Calculated properties

ωB97M-V//r2SCAN+rVV10 gives the etch reaction ZrF4(s) + PEt3(g) → ZrF4(PEt3)(g) of bulk ZrF4 (C2/c) (remark: only r2SCAN+rVV10 has a lab check's verdict) an overall reaction energy per atom removed of 1.68 eV.